DFT results

* clean Rh(111) surface, C atom (bonded to 3 H, and to Rh of the surface) of intact adsorbed AlMe2Cl, θ = 1.01 nm⁻²: r2SCAN ΔSCF on r2SCAN+rVV10 geometries (remark: its lab check passed, but had no case like this; partly dissociated, with a bond stretched by over 18%; at best metastable, as a reacted form is lower) C 1s binding energy (referenced to the Fermi level, calibrated to one measured line) 283.56 eV
* ZnF(NH2) → Zn(NH2) + F (gas phase): PBE0-D3(BJ)//ωB97X-D3(BJ) (remark: not checked against measurements) bond dissociation energy at 0 K 5.23 eV
* HfO2(001) (monoclinic, clean surface), ordered monolayer of the phosphonic acid C11H25O4P (R-PO(OH)2 → RPO3H* + H*, R = 11-hydroxyundecyl, H* on a surface anion), grafting density 3.79 molecules/nm², 1 per simulation cell: rev-vdW-DF2 (remark: this kind of calculation missed its lab check; includes a rearrangement of the surface) monolayer thickness (top atom of the uncoated surface to top atom of the molecules, excluding H) 11.7 angstrom
* amorphous Al2O3 with 7.2 OH per nm², dicarbonyl(cyclopentadienyl)(ethyl)ruthenium adsorbed, 1.11 nm² cell: r2SCAN+rVV10 (remark: includes a surface proton's move; one patch of a glass that a learned potential made; the slab has a lower form) difference in cell dipole moment, after minus before adsorption (positive if its positive end points outward) 0.58 e Å, zero-point vibrational energy correction to E_ads 0.04 eV, harmonic adsorption entropy at 250 °C and 1 bar -202 J/(mol K)
* an adlayer of CH3O on Ru/Si-terminated CsCl-type RuSi(110), 0.97 nm² cell: rev-vdW-DF2 φ (coverage 5.1 nm⁻²) 3.67 eV, adsorbate Bader charge, averaged over the adlayer, at 5.1 adsorbates/nm² -0.79 e, φ (coverage 6.2 nm⁻²) 3.72 eV, adsorbate Bader charge, averaged over the adlayer, at 6.2 adsorbates/nm² -0.79 e, φ (coverage 8.2 nm⁻²) 3.63 eV, adsorbate Bader charge, averaged over the adlayer, at 8.2 adsorbates/nm² -0.79 e
* aqueous Hf-O scission with HBr as the etching species (Hf(OH)3-OHf(OH)3 cluster for HfO2), 3 additional explicit water molecules, 1 M preassociated etchant, incoming ligand binds to the metal first: PBE0-D3(BJ)/SMD//B3LYP-D4 (remark: this method missed its lab check; includes the metal's uptake of water; the metal may hold too few waters; forms with a further bridge, which can be much lower, were left out) ΔG_RC relative to isolated reactants (T = 25 °C) -87.7 kJ mol⁻¹, activation free energy from the separated reactants to the first transition state (Hf–Br bond formation) at 25 °C -61.5 kJ mol⁻¹, Gibbs free energy of the intermediate (bond intact, new non-water ligand on the metal) relative to the separated reactants at 25 °C -101.8 kJ mol⁻¹, free energy of the second transition state (Hf–O bond breaking) relative to the isolated reactants at 25 °C -52.5 kJ mol⁻¹, ΔG of the product complex vs. separated reactants (25 °C) -71.6 kJ mol⁻¹
* Zn-Hf co-doped wurtzite AlN with 8.33% Zn and 8.33% Hf on the cation sites, (0001) layer biaxially strained by -2%, one quasi-random Al40Zn4Hf4N48 structure, one polar domain: r2SCAN+rVV10 clamped-ion piezoelectric coefficient e33 -0.62 C m⁻², e33^int 2.02 C m⁻², clamped-ion component C33 of the elastic tensor 481 GPa
* single Ir adatom at a B-type step on Ir(111) with 50% Zn in the edge row, at every other site: transition-state theory on r2SCAN+rVV10 (remark: this method missed its lab check on barriers; the adatom is metastable, as it's lower once it enters or rearranges the surface; the added element's arrangement is assumed) k_terrace per path for hopping (T = 25 °C) 360000 s⁻¹, k_terrace per path for hopping (T = 100 °C) 8.5e+06 s⁻¹, k_terrace per path for hopping (T = 250 °C) 3.1e+08 s⁻¹, k_terrace per path for hopping (T = 400 °C) 2.3e+09 s⁻¹
* aqueous-phase Si–Br bond cleavage by H2O in a SiH2(SiH3)–Br cluster representing silicon after halogen etching, +3 explicit H2O, pure H2O, associative: LC-ωPBE-D3(BJ)/SMD//B3LYP-D4 (remark: this method missed its lab check) ΔG_RC relative to isolated reactants (T = 25 °C) 22.6 kJ mol⁻¹, ΔG(INT) vs. separated reactants (adduct, 25 °C) 12.1 kJ mol⁻¹, ΔG of the product complex vs. separated reactants (25 °C) -10.1 kJ mol⁻¹
* gaseous WO2Et2⁻, doublet, anion of: diethyldioxotungsten: ωB97X-D3(BJ) zero-point vibrational energy 3.642 eV
* an adatom of Y on free-standing monolayer 2H-MoTe2: rev-vdW-DF2 (remark: such values missed their lab check) trap level E_t − E_v (0/-) 1.41 eV, trap depth E_c − E_t (0/-) -0.30 eV, ε(0/-1) − E_vac -3.67 eV
* substitutional fluorine impurity (F_O) in an amorphous oxide of In and Zn in the atomic ratio 2:1, O site, original bond lengths 1.90 Å (Zn), 2.05 Å (In), 2.08 Å (In): DFT-HSE06 (remark: a learned potential made the glass; not checked against measurements; one site in one model) reaction energy ΔE for V_O (charge 0) + ½F2 → filled site (charge +1) with E_F at the conduction band minimum (negative if favourable) -4.13 eV, reaction energy ΔE for V_O (charge +2) + ½F2 → filled site (charge +1) with E_F at the conduction band minimum (negative if favourable) -3.55 eV